Computed values

PBEsol run on Be12SiB6 (space group Cm) finished: net spin moment = 0.00 μB per atom
r2SCAN run on Hf5N4 (space group I4/m) finished: net spin moment = 0.00 μB per atom
r2SCAN run on TaNb5AlSn (space group Pmm2) finished: net spin moment = 0.00 μB per atom
HSE06 run on LiAlWMo2O8 (space group Cmc21) finished: net spin moment = 0.00 μB per atom
vdW-DF3-opt2 run on Sn3TeS6 (space group C2) finished: net spin moment = 0.00 μB per atom
r2SCAN run on ScW2B6 (space group R-3m) finished: net spin moment = 0.00 μB per atom
r²SCAN+rVV10 run on RbLi2I3 (space group Pmn21) finished: net spin moment = 0.00 μB per atom
r2SCAN run on Cu6SnSb (space group P-6m2) finished: net spin moment = 0.00 μB per atom
r2SCAN run on LiCoO2 (space group Fd-3m) finished: net spin moment = 0.00 μB per atom
r²SCAN+rVV10 run on Hf3Bi (space group P42/n) finished: net spin moment = 0.00 μB per atom
r2SCAN run on CaBi2O6 (space group P42/mnm) finished: net spin moment = 0.00 μB per atom
r2SCAN run on Sc2BiO (space group P4/nmm) finished: net spin moment = 0.00 μB per atom
r²SCAN+U run on RbCrTiV2O8 (space group Cm) finished: net spin moment = 0.00 μB per atom
r²SCAN+U run on MoO(OH) (space group P21/m) finished: net spin moment = 0.00 μB per atom
r2SCAN run on Ta2WFe (space group Fm-3m) (remark: the magnetic order is undecided) finished: net spin moment = 0.00 μB per atom
r2SCAN run on MoB (space group P21/m) finished: net spin moment = 0.00 μB per atom
r²SCAN+U run on TiSiO4 (space group I41/a) finished: net spin moment = 0.00 μB per atom
PBEsol run on Li2In3Ge3 (space group I-4m2) finished: net spin moment = 0.00 μB per atom
r²SCAN+rVV10 run on Zn2Sn2As3P (space group C2) finished: net spin moment = 0.00 μB per atom
r2SCAN run on Fe4CoNi (space group P4/mmm) finished: net spin moment = 2.35 μB per atom
r²SCAN+rVV10 run on Ca2Ti3O8 (space group R-3m) finished: net spin moment = 0.00 μB per atom
r2SCAN run on Sc2TcCu (space group Fm-3m) finished: net spin moment = 0.00 μB per atom
r2SCAN run on LiMgTa2S4Cl (space group P-6c2) finished: net spin moment = 0.00 μB per atom
r2SCAN run on Na4Ga3Si3O12Br sodalite finished: net spin moment = 0.00 μB per atom